- ordered GaSe0.75S0.25, nanosheet: HSE06@PBE (remark: doubtful) valence band maximum below the vacuum level 6.4 eV
- ordered Hf0.5Zr0.5Se2, nanosheet: HSE06@PBE valence band maximum below the vacuum level 6.0 eV
- GeSb2Te4 (GST124), nanosheet, biaxially strained in plane by +0.75%: PBE (remark: doubtful) valence band maximum below the vacuum level 4.6 eV
- In2GaAlSe6, nanosheet: PBEsol valence band maximum below the vacuum level 5.4 eV
- Sc2SeTe2, nanosheet: MS2 valence band maximum below the vacuum level 5.6 eV
- BiSbSeTe2, nanosheet, biaxially strained in plane by +3%: PBEsol (remark: doubtful) valence band maximum below the vacuum level 5.4 eV
- GeS (germanium monosulfide), nanosheet, biaxially strained in plane by +0.5%: PBEsol+D3(BJ) (remark: doubtful: it relaxed to a cell whose proportions differ from the given one's by over 8%) valence band maximum below the vacuum level 4.8 eV
- Mo2SSe3, sheet: LDA (remark: doubtful) valence band maximum below the vacuum level 6.0 eV
- Bi2InSbTe6, nanosheet: r2SCAN (remark: doubtful) valence band maximum below the vacuum level 5.3 eV
- ordered InTe0.5Se0.5, nanosheet: PBEsol valence band maximum below the vacuum level 5.2 eV
- Bi2OSe2, nanosheet: PBEsol valence band maximum below the vacuum level 5.2 eV
- ZrNCl (zirconium nitride chloride), nanosheet, uniaxial strain of -1.5% in the sheet plane, transverse to the shortest primitive vector: PBE0@PBE valence band maximum below the vacuum level 7.7 eV
- ZrPtS2Se2, nanosheet: PBEsol (remark: doubtful) valence band maximum below the vacuum level 5.8 eV
- In4Te2SeS, nanosheet: r2SCAN (remark: doubtful) valence band maximum below the vacuum level 5.4 eV
- ordered WSe1.5S0.5, nanosheet, biaxially strained in plane by +1%: PBEsol (remark: doubtful) valence band maximum below the vacuum level 5.5 eV
- PbI2 (lead diiodide), nanosheet: LDA valence band maximum below the vacuum level 6.7 eV